Simulation summary

| Compound | Space group | Theory | Result |
|---|---|---|---|
| Sc4SnS2 | Cmcm | DFT (r2SCAN) | DOS at E_F with SOC 0.61 per eV per atom |
| Hf2NiIr | P21/m | DFT (r2SCAN) | DOS at E_F with SOC 0.65 per eV per atom; cohesive energy per atom with spin-orbit coupling (SOC) 6.53 eV/atom |
| La3Al2Sn3 | Cmcm | DFT (r2SCAN) | DOS at E_F with SOC 0.49 per eV per atom |
| Nb₃Ir₂Pd | P4/mmm, tetragonal | DFT (r2SCAN) | DOS at E_F with SOC 0.78 per eV per atom |
| YIr₅Si₂ | Immm, orthorhombic | DFT (r2SCAN) | DOS at E_F with SOC 0.71 per eV per atom; cohesive energy per atom with spin-orbit coupling (SOC) 6.40 eV/atom |
| Co3Ir | Pmmn | DFT (r2SCAN) | DOS at E_F with SOC 0.80 per eV per atom; cohesive energy per atom with spin-orbit coupling (SOC) 5.05 eV/atom |
| EuAmZr2O7 | Imma | DFT (r2SCAN) | DOS at E_F with SOC 0.60 per eV per atom |
| V2Ru3Pt | I41/amd | DFT (r2SCAN) | DOS at E_F with SOC 1.15 per eV per atom; cohesive energy per atom with spin-orbit coupling (SOC) 5.69 eV/atom |
| LaHfZn17 | R3m | DFT (r2SCAN) | DOS at E_F with SOC 0.18 per eV per atom; cohesive energy per atom with spin-orbit coupling (SOC) 2.04 eV/atom |
| CsAmTe₄ | P4/nbm, tetragonal | r2SCAN+rVV10 | DOS at E_F with SOC 0.88 per eV per atom |
| HfZrNbPd | P4mm, tetragonal | DFT (r2SCAN) | DOS at E_F with SOC 0.79 per eV per atom |
| YHfAg₆ | Pmm2, orthorhombic | DFT (r2SCAN) | DOS at E_F with SOC 0.44 per eV per atom |